Simulation summary

wurtzite AlN (P6_3mc, No. 186), Y–vacancy complex (Y_Al–Vac_Al), charge 0, spin 3/2, about Cs symmetry, nucleus: Al with 4 N at 1.87 to 1.89 Å, 1.87 Å from the atom with the most spin, mean of 2 alike
functional: DFT-HSE06
remark: the isotropic part lacks core polarization
isotropic ²⁷Al hyperfine coupling a: -9.43 MHz
axial ²⁷Al hyperfine coupling b (A∥ = a + 2b): 0.38 MHz

corundum (Al2O3), Pt at the Al position (Pt_Al), charge -1, spin 1, about C3 symmetry, nucleus: Al with 6 O at 1.89 to 1.95 Å, 2.71 Å from the atom with the most spin
functional: r2SCAN on HSE06 geometries
remark: the isotropic part lacks core polarization
isotropic ²⁷Al hyperfine coupling a: -3.45 MHz
axial ²⁷Al hyperfine coupling b (A∥ = a + 2b): 0.67 MHz